DFT results

CoIn3Al8Sb12 in P1
functional: r2SCAN+rVV10
formation enthalpy: -0.15 eV atom⁻¹

BaMg2Ag3(110) surface in Cmcm
functional: DFT (r2SCAN)
E_ads of H2O (r2SCAN): -0.70 eV
E_ads of NH3 (r2SCAN): -0.72 eV
r²SCAN relative adsorption energy ΔΔE_ads(H2O − NH3): 0.017 eV

hexagonal Bi2Ge2Te5 in P-3m1, Va_Te^0 defect, in the tellurium-rich limit
functional: r2SCAN+rVV10
energy of formation: 1.57 eV

Mn11Si8(100) surface in Pnma
functional: DFT (r2SCAN)
vacuum work function: 4.75 eV

ZrAuZn2 in Fm-3m
functional: DFT (r2SCAN)
volume: 16.4 A^3/atom

CsAg2In(001) surface in Pmmn
functional: DFT (r2SCAN)
E_ad of H using r²SCAN: -0.001 eV
E_ads of CO (r2SCAN): -0.29 eV
E_ads(H) − E_ads(CO) (r²SCAN): 0.29 eV

NiAuBi2(11-20) surface in P-3m1, NM calculation
functional: DFT (r2SCAN)
vacuum work function: 4.36 eV

Li2Ga in Cmcm
functional: r2SCAN+rVV10
K_0: 36 GPa